* Hf3Nb2Al3 (P63/mcm), Mo substituting for Nb, 1 in 8: DFT-PBE density of states within about 0.4 eV of the Fermi level 0.681 states/eV per atom
* TaNb3C2N2 (Pmm2), O substituting for N (next to 6 Nb), 25% O: DFT-PBEsol density of states within about 0.4 eV of the Fermi level 0.452 states/eV per atom
* Ru (Fm-3m), neutral Ru interstitial, 27-atom cell: DFT (LDA) density of states within about 0.4 eV of the Fermi level 0.925 states/eV per atom
* PdNiP (P31m), neutral Ni-on-Pd antisite, 27-atom cell: DFT-PBE density of states within about 0.4 eV of the Fermi level 0.543 states/eV per atom
* Ga2InAs2Sb (P3m1), tellurium-on-arsenic substitution (Te_As) (next to 1 Ga and 3 In), 25% Te-doped: BLYP density of states within about 0.4 eV of the Fermi level 0.242 states/eV per atom
* WNb3 (Fm-3m): WC density of states within about 0.4 eV of the Fermi level 1.038 states/eV per atom
* NiCo3Si8 (I4/mmm): AM05 density of states within about 0.4 eV of the Fermi level 0.269 states/eV per atom
* Ir2Sr3O7 (Ccce), neutral missing iridium atom (v_Ir), 48-atom supercell: DFT-r2SCAN (remark: doubtful) density of states within about 0.4 eV of the Fermi level 0.593 states/eV per atom